DFT results

GeSiSe3 (C2/m) / r²SCAN and r²SCAN+rVV10 / high-frequency dielectric constant ε∞: 7.35 / ionic dielectric constant: 2.88 / refractive index n: 2.71 / birefringence: 0.343 / reflectance R (hν < Eg): 0.213 / αe: 20.4 Å³ per formula unit
marcasite-type FeSe2 (Pnnm) / r2SCAN meta-GGA / high-frequency dielectric constant ε∞: 18.1 / ionic dielectric constant: 5.02 / refractive index n: 4.25 / birefringence: 0.557 / reflectance R (hν < Eg): 0.384 / αe: 10.0 Å³ per formula unit
SrC₂O₄·H₂O (P-1, #2) / HSE06 hybrid DFT / high-frequency dielectric constant ε∞: 2.31 / refractive index n: 1.52 / birefringence: 0.156 / reflectance R (hν < Eg): 0.043 / αe: 8.92 Å³ per formula unit
Ag₂Bi₂Al₂S₃Cl₈ (P-62c, #190) / HSE06 hybrid DFT / high-frequency dielectric constant ε∞: 3.95 / refractive index n: 1.99 / birefringence: 0.183 / reflectance R (hν < Eg): 0.109 / αe: 53.6 Å³ per formula unit
BaNiF₆ (R-3m, #166) / HSE06 hybrid DFT / high-frequency dielectric constant ε∞: 2.76 / refractive index n: 1.66 / birefringence: 0.060 / reflectance R (hν < Eg): 0.062 / αe: 9.50 Å³ per formula unit
Dion–Jacobson RbPrNb₂O₇ (Imma, #74) / r2SCAN meta-GGA (remark: has imaginary modes) / high-frequency dielectric constant ε∞: 4.11 / refractive index n: 2.03 / birefringence: 0.206 / reflectance R (hν < Eg): 0.115 / αe: 20.3 Å³ per formula unit / ωLO,max: 933 cm-1
TlSmSe₂ (R-3m, #166) / HSE06 hybrid DFT / high-frequency dielectric constant ε∞: 7.26 / refractive index n: 2.70 / birefringence: 0.091 / reflectance R (hν < Eg): 0.210 / αe: 19.1 Å³ per formula unit
Rb3Nb(O2)4 (I-42m) / HSE06 hybrid DFT / high-frequency dielectric constant ε∞: 2.59 / refractive index n: 1.61 / birefringence: 0.006 / reflectance R (hν < Eg): 0.054 / αe: 16.6 Å³ per formula unit
Tl₂Sn₂S₃ (C2/c, #15) / r²SCAN and r²SCAN+rVV10 / high-frequency dielectric constant ε∞: 10.5 / ionic dielectric constant: 97.5 / refractive index n: 3.24 / birefringence: 0.285 / reflectance R (hν < Eg): 0.279 / αe: 34.7 Å³ per formula unit
Ag₃VS₄ (P-43m, #215) / HSE06 hybrid DFT / high-frequency dielectric constant ε∞: 4.85 / refractive index n: 2.20 / birefringence: 0.000 / reflectance R (hν < Eg): 0.141 / αe: 27.9 Å³ per formula unit
Fe₅O₈ (C2/m, #12) / HSE06 hybrid DFT / high-frequency dielectric constant ε∞: 5.97 / refractive index n: 2.44 / birefringence: 0.253 / reflectance R (hν < Eg): 0.176 / αe: 20.9 Å³ per formula unit
olivine FePO4 (Pnma) / HSE06 hybrid DFT / high-frequency dielectric constant ε∞: 3.56 / refractive index n: 1.89 / birefringence: 0.053 / reflectance R (hν < Eg): 0.094 / αe: 7.56 Å³ per formula unit; vs observed: refractive index = 1.89 (heterosite, at 589 nm, middle principal value, natural mineral, may contain Mn)